DFT results

interstitial hydrogen in amorphous gallium zinc oxide (Ga:Zn = 1:1), charge state -1, H bonded to Ga (1.56 Å), closest O 2.53 Å away from H by r²SCAN (remark: a learned potential made the glass; this method's wavenumbers just missed their lab check) -> highest harmonic wavenumber of H 1919 cm-1, Bader charge of H -0.39 e
Rh(acac)3 adsorbate on a clean Cu(111) slab, molecular adsorption, coverage 0.67 nm⁻² by vdW-DF2 (remark: the same calculation in r2SCAN+rVV10 missed its lab check) -> adsorption energy (negative if bound) -0.50 eV
polar orthorhombic ZrO2 (space group 29) with cation-site Mg at 3.12% and compensating O vacancies on 1.56% of the O sublattice, biaxially strained (+2%) (111) film, one Zr31MgO63 special quasi-random supercell, monodomain state, direction 1 the long axis and direction 3 the polar axis, with P measured from fluorite by GGA-PBEsol (remark: not checked against measurements) -> elastic constant C11 267 GPa, elastic constant C22 348 GPa, elastic constant C33 353 GPa, elastic constant C23 111 GPa, elastic constant C13 77 GPa, elastic constant C12 98 GPa
clean TiN (100) facet, reaction [C2F3O2]* + Ru(tmm)(CO)3 → [C2F3O2]Ru(tmm)(CO)2* + CO (Ru(tmm)(CO)3 = tricarbonyl(trimethylenemethane)ruthenium) at a full inhibitor layer of CF3COOH (bound by CF3COOH → C2O2F3* + ½ H2; 5.6 per nm²), 1.78 nm² surface unit cell by r2SCAN+rVV10 (remark: not checked against measurements; from a constrained structure, not a true saddle) -> transition-state energy (relative to the separated reactants) 7.44 eV
amorphous phase of In-Ga-Zn-O with 1:1:4 cation stoichiometry, O atom (bonded to 1 In and 3 Zn; 3.17 Å from the defect) at an O vacancy holding one H (charge -1; as H on metal; the missing O was bonded to 1 In, 1 Ga and 2 Zn; nearest metals Zn at 1.6 Å, In at 1.6 Å, Zn at 2.1 Å, Zn at 2.4 Å and Ga at 2.9 Å) by LAK on r2SCAN geometries (remark: such values missed their lab check; a learned potential made the glass; it may ionize in a larger cell; metals trap two of the electrons, and in HSE06 such forms are almost never as stable as charge +1) -> quadrupole coupling C_Q of ¹⁷O 2.84 MHz
wurtzite-type Al0.67Sc0.33N with gallium substituted on 16.7% of the cation sites, (0001) thin film under 0% biaxial strain, one quasirandom Al24Sc16Ga8N48 supercell, monodomain state by r²SCAN (remark: not checked against measurements) -> piezoelectric constant e33 2.23 C/m², piezoelectric constant e31 -0.67 C/m², piezoelectric constant e15 -0.24 C/m², piezoelectric constant e31,f of a clamped film -1.98 C/m²
short-circuited TaN(111)/Pca2_1-Hf0.5Zr0.5O2(001)/TaN(111) heterostructure with each electrode terminated by its Ta plane, single-domain ordered-alloy slab with 6 cation planes, rock-salt-structured TaN strained to match it, abrupt contacts, P = 0 for cubic fluorite by RPBE on r2SCAN+rVV10 geometries (remark: not checked against measurements; the film is so thin that its interfaces distort its middle; an electrode reconstructed) -> out-of-plane electric field in the film (negative if it opposes the polarization) 4.4 MV/cm
melt-quenched amorphous InGaZnO4 (quench rate 270 K/ps), 13 non-hydroxyl O atoms (those within 4 Å of the defect) at interstitial H (charge +1; as a hydroxyl; nearest metals Zn at 2.4 Å, Zn at 2.5 Å, Ga at 2.6 Å, In at 2.8 Å and Zn at 2.8 Å) by r²SCAN (remark: not checked against measurements; a learned potential made the glass; includes a lasting rearrangement of the glass; without the cell's charged background, about 0.2 eV higher per unit of positive charge) -> mean initial-state O 1s binding-energy shift (relative to the same atoms without the defect) -0.01 eV
gas-phase reaction SiF4(OH2) → SiF4 + H2O by ωB97M-V//PBE0-D3(BJ) (remark: not checked against measurements; a ligand is only loosely held) -> bond dissociation enthalpy at 298 K 13.0 kJ/mol, Gibbs energy of reaction at 298 K and 1 bar -14 kJ/mol, Gibbs energy of reaction at 500 K and 1 bar -35 kJ/mol, Gibbs energy of reaction at 700 K and 1 bar -54 kJ/mol
polar orthorhombic Hf0.5Zr0.5O2 (space group 29) with cation-site Nd at 12.5% and compensating O vacancies on 3.12% of the O sublattice, zero external stress, random alloy modelled by one Hf14Zr14Nd4O62 SQS by DFT-LDA -> mean static permittivity (at fixed strain) 24.8, static permittivity along the long axis a (at fixed strain) 21.4, static permittivity along b (at fixed strain) 25.4, static permittivity along the polar axis c (at fixed strain) 27.7
As1 Ga1, antimony dopant on an arsenic site (Sb_As), zero net charge by HSE06 (partly with r2SCAN force constants) + T-matrix and Boltzmann transport (remark: the same calculation in r2SCAN missed its lab check) -> lattice thermal conductivity at 300 K (1e17 defects/cm³) 46.2 W/(m K), lattice thermal conductivity at 300 K (1e18 defects/cm³) 46.1 W/(m K), lattice thermal conductivity at 300 K (1e19 defects/cm³) 44.9 W/(m K), lattice thermal conductivity at 300 K (1e20 defects/cm³) 37.6 W/(m K), lattice thermal conductivity at 300 K (1e21 defects/cm³) 21.2 W/(m K)
H-doped Rh Σ5 (210)[001] symmetric tilt grain boundary (fcc), one segregated atom for every 0.81 nm² of boundary by RPBE (remark: only its sign in r2SCAN was checked against measurements) -> Rice-Wang change in the work of separation per solute atom (negative if embrittling) (solute at its most stable site on either fracture surface) -0.37 eV
SiCl2/Ir(111) adsorption system by rev-vdW-DF2 -> zero-point energy change on adsorption 0.05 eV, net Bader charge on the adsorbate 0.72 e, work function change on adsorption (one adsorbate per 1.03 nm²) -0.14 eV, highest harmonic wavenumber of the adsorbate 577 cm-1
clean (110)-oriented NiAl surface, C atom (bonded to H and 2 C; one of 4 alike) of intact adsorbed MgCp2, at a coverage of 1.08/nm² by r2SCAN on r2SCAN+rVV10 geometries (remark: partly dissociated, with a bond stretched by over 18%) -> Bader charge of C (ground state) -0.20 e, Bader charge of C (with the core hole, counting its charge) -1.31 e, adsorbate's gain of Bader electrons with the core hole (which overstates the charge transfer) 0.60, range of the initial-state C 1s shifts over the like atoms (highest less lowest) 0.20 eV
the reaction CHCHC* → CHC* + CH* on Ni(111) by harmonic transition-state theory on optB88-vdW//rev-vdW-DF2 (remark: the same calculation in rev-vdW-DF2 missed its lab check on barriers) -> log10 of the forward rate constant in s⁻¹ (200 °C) 3.3, log10 of the forward rate constant in s⁻¹ (300 °C) 5.1, log10 of the forward rate constant in s⁻¹ (400 °C) 6.3, log10 of the backward rate constant in s⁻¹ (300 °C, per site at unit coverages) 4.0
C16 CuAl2, antimony dopant on a copper site (Sb_Cu) by r²SCAN (remark: not checked against measurements) -> lowest principal value of the elastic dipole (positive if it expands the crystal) 12.5 eV, middle principal value of the elastic dipole (positive if it expands the crystal) 12.5 eV, highest principal value of the elastic dipole (positive if it expands the crystal) 21.1 eV
the gas-phase silylation Ir(CH2CHCH2)(CO)3 + SiH4 → Ir(SiH3)(CO)3 + CH3CHCH2 by ωB97M-V//ωB97X-D3(BJ) -> Eckart tunneling factor at the highest transition state (100 °C) 1.7, Eckart tunneling factor at the highest transition state (200 °C) 1.4, Eckart tunneling factor at the highest transition state (300 °C) 1.3, Eckart tunneling factor at the highest transition state (400 °C) 1.2
Mo adatom on a free-standing 1H-WS2 monolayer with a nearest-neighbour S divacancy in the top layer, as adsorbed, incident from above, supercell with 79 atoms in the sheet by r2SCAN+rVV10 -> highest filled level relative to the vacuum (on the atom's side) -5.19 eV, lowest empty level relative to the vacuum (on the atom's side) -4.50 eV
gas-phase ion-pair formation e⁻ + GeHMe3 → GeMe3⁺ + H⁻ + e⁻ by PBE0-D3(BJ)//ωB97X-D3(BJ) (remark: not checked against measurements) -> thermochemical threshold energy at 0 K 9.17 eV
(100) slab in vacuum with 4 cation layers cleaved from bulk rock-salt AlN (space group Fm-3m), unpassivated by LDA on r2SCAN+rVV10 geometries (remark: not checked against measurements) -> surface energy (mean of both faces) 1.7 J/m2, energy relative to the bulk wurtzite (P63mc) phase 621.5 meV per cation, energy of the crystal that it was cut from relative to the bulk wurtzite (P63mc) phase 188.1 meV per cation, magnitude of the difference between its faces' vacuum levels 0.00 eV
the 180° domain wall on (11-20) in wurtzite GaN, the armchair inversion boundary, at +2% biaxial strain across the polar axis by HSE06 on r2SCAN+rVV10 geometries (remark: not checked against measurements; small changes of the gap are unreliable) -> calculated band gap (of a single domain, on the supercell's k-mesh) 2.9 eV, calculated band gap (with the walls, on the supercell's k-mesh) 2.9 eV, valence band edge relative to a single domain's 0.04 eV, conduction band edge relative to a single domain's 0.02 eV
(10-10) slab in vacuum with 6 cation layers cleaved from bulk wurtzite ZnO (space group P6_3mc), (2×1) surface cell of 34 Å², 5 H2O adsorbed per side by PBEsol on r2SCAN+rVV10 geometries (remark: not checked against measurements; some molecules are loosely bound and turn easily; sensitive to the arrangement of H) -> magnitude of the difference between its faces' vacuum levels 0.01 eV
appearance of Ag⁺ from gas-phase AgCl under electron impact (co-products: Cl + 2 e⁻) by ωB97M-V//ωB97X-D3(BJ) (remark: not checked against measurements) -> thermochemical threshold energy at 0 K 10.59 eV
CH3CH2CHCH2* → CH3CHCHCH2* + H* on Ru(0001) by RPBE//rev-vdW-DF2 (remark: not checked against measurements) -> reaction energy (each species adsorbed separately) -0.23 eV